First-principles data

clean (111) surface of copper, surface Cu atom (bonded to 9 Cu, and to N of the adsorbate; 0.1 Å above the adsorbate-free surface's top heavy atom) beside reacted N2O (split into N2 (on Cu) and O (on Cu)), adsorbed at an areal density of 1.14/nm² by r2SCAN ΔSCF on r2SCAN+rVV10 geometries (remark: other products may be lower) => EB(Cu 2p3/2) (EF = 0, calibrated to one experimental line) 932.84 eV, Cu 2p3/2 core-level shift with respect to the substrate line 0.04 eV, initial-state term of ΔEB(Cu 2p3/2) relative to the substrate line 0.05 eV, final-state contribution to the Cu 2p3/2 core-level shift relative to the substrate peak -0.01 eV